Calculations on the band of the twist of CH2 bonded to two C (the higher in wavenumber of 2 such; one mode per cell) at the reacting site after the step O-H* + SiMe3(NC4H8) → O-SiMe2(NC4H8)* + CH4 on α-cristobalite SiO2(101) with 4.9 single silanols per nm² (1.6 nm² cell) with GGA-PBEsol (remark: not checked against measurements; the product may have lower forms) yield an infrared intensity (per cell, field normal to the surface) of 12 km/mol.